Simulation summary

PtPdNi2Si2Ge2 (space group Pm) was studied in LDA (remark: doubtful: it includes the strain energy of another functional's geometry), where its energy of mixing from PtPdNi2Si4 and PtPdNi2Ge4 in the Pm structure equals 23.51 meV/atom.
PtPdNi2SiGe3 (space group Pm) was studied in SCAN (remark: doubtful: it includes the strain energy of another functional's geometry), where its energy of mixing from PtPdNi2Si4 and PtPdNi2Ge4 in the Pm structure equals 11.19 meV/atom.